First-principles data

Calculations on Hf5TiN6 (space group P4/mmm) with DFT-PBEsol yield a density of states within about 0.4 eV of the Fermi energy of 0.331 states/eV per atom.
Calculations on HfTiMo2Si8 (space group Pm) with optB88-vdW yield a density of states within about 0.4 eV of the Fermi energy of 0.403 states/eV per atom.
Calculations on Mn₃PtO (space group P-4m2, no. 115) (+0.8% strain applied along the [110] axis) with DFT-r2SCAN yield a density of states within about 0.4 eV of the Fermi energy of 0.388 states/eV per atom, a largest atomic spin magnetic moment of 4.097 μ_B, an E_strain of 0.441 meV atom⁻¹ and a uniaxial stress (tension positive) of 1.319 GPa.
Calculations on RuCuAl4 (space group P4/nmm) (+2% biaxial strain in the (001) plane, other dimensions held) with DFT-PBE yield a density of states within about 0.4 eV of the Fermi energy of 0.440 states/eV per atom, an E_strain of 9.467 meV atom⁻¹ and a ⟨σ∥⟩ (tension positive) of 4.431 GPa.
Calculations on Mo₃ReS₈ (space group Pmm2, no. 25) (biaxial ε∥ = -3%, (010) plane) with DFT-PBE yield a density of states within about 0.4 eV of the Fermi energy of 0.217 states/eV per atom.
Calculations on TaMo₃S₆Se₂ (space group Pm, no. 6) (biaxial ε∥ = -1%, (001) plane) with DFT-PBEsol (remark: doubtful) yield a density of states within about 0.4 eV of the Fermi energy of 0.265 states/eV per atom.
With LDA+SOC, we obtain for TaWPt₂Te₈ (space group P2/m, no. 10) a density of states within about 0.4 eV of the Fermi energy of 0.582 states/eV per atom.
Calculations on Mo₄Co₃Ni₅Sn₄ (space group P-43m, no. 215) with DFT-PBE yield a density of states within about 0.4 eV of the Fermi energy of 1.270 states/eV per atom.
Calculations on FeN (iron mononitride) (space group I4/mmm, no. 139) with r2SCAN+rVV10 yield a density of states within about 0.4 eV of the Fermi energy of 0.814 states/eV per atom and a largest atomic spin magnetic moment of 2.801 μ_B.
With DFT-PBEsol, we obtain for NbTaN₂ (space group P-6m2, no. 187) (P-6m2 ordered phase, 62% dissimilar pairs) a density of states within about 0.4 eV of the Fermi energy of 0.119 states/eV per atom and a configurational energy relative to the ordered P-6m2 structure containing 25% unlike pairs of 0.351 meV atom⁻¹.
With DFT-PBEsol, we obtain for ScB₂P₃ (space group Cmcm, no. 63) (remark: doubtful) a density of states within about 0.4 eV of the Fermi energy of 0.431 states/eV per atom.
With DFT-PBE, we obtain for TiVW₂N₂ (space group C222, no. 21) a density of states within about 0.4 eV of the Fermi energy of 0.463 states/eV per atom and an E − E(Imm2 ordering) of -2.693 meV atom⁻¹.
With rVV10, we obtain for Ru₃RhAl₄ (space group P4/mmm, no. 123) (P4/mmm ordered phase, 33% dissimilar pairs) (remark: doubtful) a density of states within about 0.4 eV of the Fermi energy of 0.632 states/eV per atom.
With DFT-PBE, we obtain for WCo₂Al (space group Fm-3m, no. 225) (FM ordering) (remark: doubtful) a density of states within about 0.4 eV of the Fermi energy of 0.879 states/eV per atom and a spin polarization near the Fermi level of -20.68 %.
Calculations on Ta3Si5Ge8 (space group Pmm2) with PW91 yield a density of states within about 0.4 eV of the Fermi energy of 0.551 states/eV per atom.
With DFT-PBEsol, we obtain for Hf₂TiVO₈ (space group C2/m, no. 12) (biaxial ε∥ = -2.4%, (001) plane) (remark: doubtful) a density of states within about 0.4 eV of the Fermi energy of 0.278 states/eV per atom, a spin polarization near the Fermi level of 96.80 % and an E_strain of 12.04 meV atom⁻¹.